Simulation summary

| formula | symmetry | method | remark | result |
|---|---|---|---|---|
| Rb2Li2PtO4 | C2/m | mBEEF | doubtful: the cell isn't fully relaxed | E$_{f}$ -1.49 eV/atom |
| TlSiP | R3m | PET-MAD-S 1.6 (machine-learned potential) | without LO-TO splitting | highest optical phonon frequency at Γ 462 cm⁻¹ |